Relaxed structures from a DFT study of RuF5 adsorbed on Ru(0001) precovered with 13.8 Al per nm²

They can include metastable forms and reference structures, such as a clean host or a free molecule. Learned potentials proposed many of the starting structures, and made any amorphous part.

A slab (Al14F5Ru65), relaxed in rev-vdW-DF2 with the first 32 atoms held:
84
Lattice="10.8425 0 0 -5.4212 9.3898 0 0 0 25" pbc="T T F"
Ru 0 1.565 6
Ru 2.711 1.565 6
Ru 5.421 1.565 6
Ru 8.132 1.565 6
Ru -1.355 3.912 6
Ru 1.355 3.912 6
Ru 4.066 3.912 6
Ru 6.777 3.912 6
Ru -2.711 6.26 6
Ru 0 6.26 6
Ru 2.711 6.26 6
Ru 5.421 6.26 6
Ru -4.066 8.607 6
Ru -1.355 8.607 6
Ru 1.355 8.607 6
Ru 4.066 8.607 6
Ru 1.355 0.783 8.138
Ru 4.066 0.783 8.138
Ru 6.777 0.783 8.138
Ru 9.487 0.783 8.138
Ru 0 3.13 8.138
Ru 2.711 3.13 8.138
Ru 5.421 3.13 8.138
Ru 8.132 3.13 8.138
Ru -1.355 5.477 8.138
Ru 1.355 5.477 8.138
Ru 4.066 5.477 8.138
Ru 6.777 5.477 8.138
Ru -2.711 7.825 8.138
Ru 0 7.825 8.138
Ru 2.711 7.825 8.138
Ru 5.421 7.825 8.138
Ru 0.008 1.562 10.246
Ru 8.133 1.565 10.241
Ru -1.35 3.903 10.222
Ru 1.364 3.909 10.245
Ru 4.066 3.906 10.246
Ru 6.775 3.916 10.25
Ru -2.715 6.266 10.25
Ru 0.009 6.253 10.229
Ru 2.712 6.259 10.237
Ru 1.364 8.612 10.234
Ru 2.717 1.556 10.268
Ru 5.417 1.554 10.269
Ru 5.427 6.263 10.252
Ru -4.058 8.605 10.256
Ru -1.349 8.616 10.252
Ru 4.074 8.599 10.253
Ru -1.355 5.469 12.335
Ru 1.352 5.481 12.339
Ru 1.346 0.782 12.421
Ru 4.071 0.771 12.446
Ru 6.777 0.78 12.42
Ru 9.484 0.782 12.355
Ru -0.003 3.143 12.356
Ru 2.705 3.139 12.384
Ru 5.429 3.149 12.351
Ru 8.129 3.143 12.355
Ru 4.053 5.477 12.364
Ru 6.785 5.481 12.37
Ru -2.684 7.81 12.377
Ru 0.013 7.805 12.356
Ru 2.716 7.818 12.355
Ru 5.424 7.821 12.434
Al -1.272 6.938 14.329
Al -1.377 4.057 14.427
Al -3.891 8.493 14.44
Al 1.199 8.54 14.415
Al -0.035 1.604 14.45
Al 2.706 1.573 14.486
Al 5.43 1.588 14.464
Al 8.139 1.615 14.462
Al 4.054 3.937 14.469
Al 1.291 4.02 14.458
Al 6.796 3.986 14.505
Al 5.394 6.216 14.464
Al 2.608 6.268 14.473
Al 4.01 8.601 14.485
F 5.644 0.135 15.823
Ru -1.855 8.924 15.998
F -1.153 6.934 16.085
F -3.843 8.246 16.215
F 2.819 1.473 16.277
F -1.737 8.842 17.895

A slab (Al14F5Ru65), relaxed in rev-vdW-DF2 with the first 32 atoms held:
84
Lattice="10.8425 0 0 -5.4212 9.3898 0 0 0 25" pbc="T T F"
Ru 0 1.565 6
Ru 2.711 1.565 6
Ru 5.421 1.565 6
Ru 8.132 1.565 6
Ru -1.355 3.912 6
Ru 1.355 3.912 6
Ru 4.066 3.912 6
Ru 6.777 3.912 6
Ru -2.711 6.26 6
Ru 0 6.26 6
Ru 2.711 6.26 6
Ru 5.421 6.26 6
Ru -4.066 8.607 6
Ru -1.355 8.607 6
Ru 1.355 8.607 6
Ru 4.066 8.607 6
Ru 1.355 0.783 8.138
Ru 4.066 0.783 8.138
Ru 6.777 0.783 8.138
Ru 9.487 0.783 8.138
Ru 0 3.13 8.138
Ru 2.711 3.13 8.138
Ru 5.421 3.13 8.138
Ru 8.132 3.13 8.138
Ru -1.355 5.477 8.138
Ru 1.355 5.477 8.138
Ru 4.066 5.477 8.138
Ru 6.777 5.477 8.138
Ru -2.711 7.825 8.138
Ru 0 7.825 8.138
Ru 2.711 7.825 8.138
Ru 5.421 7.825 8.138
Ru 5.417 1.564 10.25
Ru 8.133 1.564 10.241
Ru -1.355 3.902 10.234
Ru 1.357 3.912 10.237
Ru 4.071 3.916 10.246
Ru 0.011 6.256 10.229
Ru 2.718 6.254 10.245
Ru 1.367 8.607 10.222
Ru 4.073 8.602 10.246
Ru 0.012 1.563 10.253
Ru 2.711 1.558 10.252
Ru 6.784 3.921 10.268
Ru -2.715 6.251 10.252
Ru 5.433 6.259 10.267
Ru -4.059 8.602 10.257
Ru -1.363 8.608 10.251
Ru 1.351 5.478 12.339
Ru 0.008 7.829 12.335
Ru 1.36 0.782 12.434
Ru 4.066 0.773 12.37
Ru 6.764 0.778 12.355
Ru 9.486 0.786 12.355
Ru 0.009 3.129 12.355
Ru 2.705 3.142 12.364
Ru 5.409 3.113 12.35
Ru 8.134 3.131 12.42
Ru -1.332 5.477 12.356
Ru 4.055 5.479 12.383
Ru 6.789 5.478 12.444
Ru -2.685 7.807 12.38
Ru 2.699 7.821 12.356
Ru 5.417 7.833 12.421
Al -1.217 7.021 14.33
Al -1.375 4.082 14.414
Al -3.881 8.518 14.442
Al 1.222 8.554 14.426
Al 5.368 1.512 14.505
Al 8.092 1.535 14.462
Al -0.023 1.617 14.485
Al 2.735 1.613 14.463
Al 4.041 3.912 14.469
Al 6.761 3.893 14.463
Al 1.297 3.998 14.474
Al 2.587 6.262 14.457
Al 5.417 6.261 14.486
Al 4.016 8.618 14.45
F 8.123 4.437 15.82
Ru -3.229 6.542 15.999
F -1.157 6.939 16.087
F -3.631 8.602 16.215
F 5.562 6.213 16.276
F -3.106 6.476 17.895

A slab (Al14F5Ru65), relaxed in rev-vdW-DF2 with the first 32 atoms held:
84
Lattice="10.8425 0 0 -5.4212 9.3898 0 0 0 25" pbc="T T F"
Ru 0 1.565 6
Ru 2.711 1.565 6
Ru 5.421 1.565 6
Ru 8.132 1.565 6
Ru -1.355 3.912 6
Ru 1.355 3.912 6
Ru 4.066 3.912 6
Ru 6.777 3.912 6
Ru -2.711 6.26 6
Ru 0 6.26 6
Ru 2.711 6.26 6
Ru 5.421 6.26 6
Ru -4.066 8.607 6
Ru -1.355 8.607 6
Ru 1.355 8.607 6
Ru 4.066 8.607 6
Ru 1.355 0.783 8.138
Ru 4.066 0.783 8.138
Ru 6.777 0.783 8.138
Ru 9.487 0.783 8.138
Ru 0 3.13 8.138
Ru 2.711 3.13 8.138
Ru 5.421 3.13 8.138
Ru 8.132 3.13 8.138
Ru -1.355 5.477 8.138
Ru 1.355 5.477 8.138
Ru 4.066 5.477 8.138
Ru 6.777 5.477 8.138
Ru -2.711 7.825 8.138
Ru 0 7.825 8.138
Ru 2.711 7.825 8.138
Ru 5.421 7.825 8.138
Ru 0.004 1.571 10.248
Ru -1.345 3.908 10.242
Ru 6.772 3.912 10.248
Ru -2.717 6.248 10.225
Ru 0.013 6.254 10.227
Ru 2.717 6.268 10.248
Ru 5.427 6.257 10.241
Ru -4.066 8.613 10.228
Ru -1.343 8.611 10.228
Ru 1.368 8.615 10.244
Ru 2.715 1.556 10.271
Ru 5.422 1.555 10.28
Ru 8.131 1.564 10.254
Ru 1.363 3.903 10.262
Ru 4.064 3.905 10.257
Ru 4.071 8.604 10.252
Ru 9.486 0.794 12.339
Ru -1.352 5.494 12.322
Ru 1.364 5.503 12.345
Ru -2.693 7.791 12.292
Ru 0.002 7.8 12.331
Ru 4.07 0.738 12.428
Ru 1.347 0.782 12.447
Ru 2.712 3.126 12.401
Ru 5.42 3.141 12.37
Ru -0.007 3.155 12.411
Ru 8.133 3.161 12.366
Ru 4.062 5.475 12.354
Ru 6.784 5.478 12.361
Ru 2.711 7.83 12.44
Ru 5.433 7.81 12.371
Ru 6.775 0.782 12.456
Al -1.368 7.059 14.334
Al -3.826 8.491 14.35
Al 8.164 1.645 14.447
Al 1.295 4.095 14.417
Al 4.109 8.629 14.432
Al -0.031 1.618 14.452
Al 2.722 1.563 14.516
Al 5.38 1.598 14.492
Al 4.02 3.949 14.498
Al 6.784 3.994 14.501
Al -1.374 4.174 14.476
Al 5.408 6.246 14.456
Al 2.657 6.282 14.509
Al 1.075 8.473 14.46
F 1.591 7.224 15.722
F 1.247 1.945 15.763
Ru -1.613 9.058 15.774
F 5.897 0.188 15.872
F -3.646 8.477 16.109
F -1.456 8.613 17.602

A slab (Al14F5Ru65), relaxed in rev-vdW-DF2 with the first 32 atoms held:
84
Lattice="10.8425 0 0 -5.4212 9.3898 0 0 0 25" pbc="T T F"
Ru 0 1.565 6
Ru 2.711 1.565 6
Ru 5.421 1.565 6
Ru 8.132 1.565 6
Ru -1.355 3.912 6
Ru 1.355 3.912 6
Ru 4.066 3.912 6
Ru 6.777 3.912 6
Ru -2.711 6.26 6
Ru 0 6.26 6
Ru 2.711 6.26 6
Ru 5.421 6.26 6
Ru -4.066 8.607 6
Ru -1.355 8.607 6
Ru 1.355 8.607 6
Ru 4.066 8.607 6
Ru 1.355 0.783 8.138
Ru 4.066 0.783 8.138
Ru 6.777 0.783 8.138
Ru 9.487 0.783 8.138
Ru 0 3.13 8.138
Ru 2.711 3.13 8.138
Ru 5.421 3.13 8.138
Ru 8.132 3.13 8.138
Ru -1.355 5.477 8.138
Ru 1.355 5.477 8.138
Ru 4.066 5.477 8.138
Ru 6.777 5.477 8.138
Ru -2.711 7.825 8.138
Ru 0 7.825 8.138
Ru 2.711 7.825 8.138
Ru 5.421 7.825 8.138
Ru 8.14 1.565 10.249
Ru -1.345 3.901 10.24
Ru 5.422 6.249 10.249
Ru -2.725 6.255 10.215
Ru 0.011 6.255 10.225
Ru -4.069 8.615 10.238
Ru -1.349 8.618 10.212
Ru 1.371 8.602 10.232
Ru 0.012 1.569 10.265
Ru 2.715 1.571 10.268
Ru 5.436 1.561 10.252
Ru 1.353 3.908 10.276
Ru 4.066 3.905 10.264
Ru 6.788 3.909 10.255
Ru 2.71 6.258 10.263
Ru 4.07 8.6 10.258
Ru 4.106 0.764 12.349
Ru 9.506 0.761 12.349
Ru -1.386 5.512 12.291
Ru -2.686 7.816 12.294
Ru -0.027 7.838 12.308
Ru 1.373 0.772 12.43
Ru 6.776 0.753 12.413
Ru 2.715 3.144 12.41
Ru 5.434 3.118 12.357
Ru 8.139 3.155 12.404
Ru 1.318 5.506 12.422
Ru 4.06 5.466 12.37
Ru 6.787 5.478 12.38
Ru 2.709 7.826 12.395
Ru 5.429 7.811 12.372
Ru -0.013 3.136 12.47
Al 2.89 1.483 14.394
Al 8.173 1.555 14.386
Al -1.363 7.068 14.364
Al -3.874 8.457 14.406
Al 5.491 1.44 14.525
Al 0.023 1.507 14.476
Al 4.168 3.831 14.505
Al 1.385 3.913 14.529
Al 6.89 3.95 14.517
Al -1.182 4.393 14.464
Al 2.743 6.204 14.502
Al 5.446 6.187 14.457
Al 1.105 8.222 14.491
Al 4.094 8.566 14.496
Ru 0.535 5.969 15.632
F -2.615 7.751 15.598
F 5.8 0.022 15.726
F 8.275 4.384 15.711
F 0.929 2.458 15.793
F 0.126 6.136 17.461
